[HSE] MgZn2V2O8 [C2/m]: average nearest-neighbor distance around Mg (CN = 6) = 2.104 Å, average nearest-neighbor distance around Zn (CN = 6) = 2.119 Å
[GGA-PBEsol] thortveitite-type Mg2P2O7: average nearest-neighbor distance around Mg (CN = 6) = 2.110 Å
[GGA-PBEsol] monoclinic MgPbSSe [P2/m, #10]: average nearest-neighbor distance around Mg (CN = 6) = 2.711 Å